First-principles data

RhCo₅W₂ (Amm2) / r2SCAN / formation energy 0.05 eV/atom
Al₃AuHf₂ (R3̄m) / r2SCAN / formation energy -0.59 eV/atom
RbCsCN₂ (Cm) / r2SCAN / formation energy -0.55 eV/atom
Ce₂Rb₂S₅ (Cmce) / r2SCAN+rVV10 / formation energy -1.89 eV/atom
In₃PtPd₂Zr₃ (P6̄2m) / r2SCAN / formation energy -0.73 eV/atom
Ca8PdAu5 (I-4) / r2SCAN / formation energy -0.72 eV/atom
AgPd₈Ge₂ (Immm) / r2SCAN / formation energy -0.30 eV/atom
BaY2Si2S8 (Cc) / r2SCAN / formation energy -1.71 eV/atom